Simulation summary

With r2SCAN meta-GGA, we obtain for orthorhombic RuY3B7 (Cmcm, No. 63) a density of electronic states at ε_F of 0.22 per eV per atom.

Calculations on cubic Al2FeCr (Fm-3m, No. 225) with r2SCAN meta-GGA yield a density of electronic states at ε_F of 0.44 per eV per atom.

With r2SCAN meta-GGA, we obtain for Ni2Pt9Au (P4/mmm) a net magnetic moment μ of 0.00 μB per atom.

With r2SCAN meta-GGA, we obtain for hexagonal Fe3Zr2Si (P63/mmc, No. 194) a (ρλ)_max (worst transport axis) of 32.2 ×10⁻¹⁶ Ω m² and a current spin polarisation P of 30 %.

Calculations on tetragonal PtLaGe (I41md, No. 109) with r2SCAN meta-GGA yield a minimum Pt–Ge interatomic distance of 2.49 angstrom and a minimum La–Ge interatomic distance of 3.27 angstrom.

With r2SCAN+U, we obtain for monoclinic ordered CeBr0.5Cl2.5 (Pm, No. 6) a mean Bader charge on cerium atoms of 2.11 e, a mean Bader charge on bromine atoms of -0.65 e and a mean Bader charge on chlorine atoms of -0.71 e.

Calculations on tetragonal Ag2Mg9La (I41/amd, No. 141) with r2SCAN meta-GGA yield an occupation n_5d per La atom of 2.9, a band center ε_5d − E_F of occupied La states of -1.15 eV, an occupation n_4f per La atom of 0.1, a band center ε_4f − E_F of occupied La states of -0.77 eV, an occupation n_4d per Ag atom of 9.9 and a band center ε_4d − E_F of occupied Ag states of -5.23 eV.

With r2SCAN meta-GGA, we obtain for tetragonal ZnAgTi2 (P4/mmm, No. 123) (remark: metallic, and in good metals electrons carry most of the heat) a Pugh's ratio B/G of 1.93, a v_l of 5.34 km s⁻¹, a v_t of 2.95 km s⁻¹, a v_m of 3.29 km s⁻¹, a θ_Debye of 387 K and a minimum phonon thermal conductivity of 0.98 W m-1 K-1.